DFT results

With r²SCAN, we obtain for Ag5Pt3 (Cmmm) a calculated density of 14.20 g/cm³, a mean nearest-neighbor separation of 2.795 Å, a unit cell dimension a of 7.959 Å, a b lattice parameter of 8.333 Å, a c-axis lattice parameter of 3.965 Å and a closest interatomic contact involving platinum of 2.757 Å.

With r²SCAN, we obtain for Ga2ZnPd4Sc (Immm) a calculated density of 9.270 g/cm³, a mean nearest-neighbor separation of 2.675 Å, a unit cell dimension a of 6.212 Å, a b lattice parameter of 6.333 Å and a c-axis lattice parameter of 12.30 Å.

Calculations on AlIn5N3Sb3 (P3m1) with r²SCAN yield a calculated density of 6.146 g/cm³, a mean nearest-neighbor separation of 2.362 Å, a unit cell dimension a of 3.651 Å, a c-axis lattice parameter of 23.60 Å and a mean Sb-site bond distance (CN = 4) of 3.017 Å.

Calculations on Mn2PdFe9 (P4/mmm) with GGA-PBEsol yield a calculated density of 8.865 g/cm³, a mean nearest-neighbor separation of 2.421 Å, a unit cell dimension a of 3.970 Å, a c-axis lattice parameter of 8.544 Å and a mean Mn-site bond distance (CN = 8) of 2.407 Å.

With r²SCAN, we obtain for ScMoN2 (Pmm2) a calculated density of 6.534 g/cm³, a mean nearest-neighbor separation of 2.167 Å, a unit cell dimension a of 2.803 Å, a b lattice parameter of 2.950 Å, a c-axis lattice parameter of 5.192 Å and a mean Sc-site bond distance (CN = 6) of 2.257 Å.

With r²SCAN, we obtain for Heusler GaCo2Fe (-1.6% biaxial strain in the (001) plane) a calculated density of 8.983 g/cm³, a mean nearest-neighbor separation of 2.446 Å, a smallest first-neighbour distance of iron of 2.446 Å, a longest Fe bond length in the first coordination shell of 2.446 Å and a strain component in the direction normal to (001) of 2.055 %.

With r2SCAN+D3(BJ), we obtain for SnNbTiS6 (P-31c) a calculated density of 3.970 g/cm³, a mean nearest-neighbor separation of 2.465 Å, a unit cell dimension a of 6.178 Å, a c-axis lattice parameter of 11.44 Å and a mean Ti-site bond distance (CN = 6) of 2.449 Å.

With r2SCAN+D3(BJ), we obtain for CdClI (P2/m) a calculated density of 4.983 g/cm³, a mean nearest-neighbor separation of 2.757 Å, a unit cell dimension a of 6.558 Å, a b lattice parameter of 4.104 Å, a c-axis lattice parameter of 6.878 Å and a lattice angle β of the conventional cell of 98.38 deg.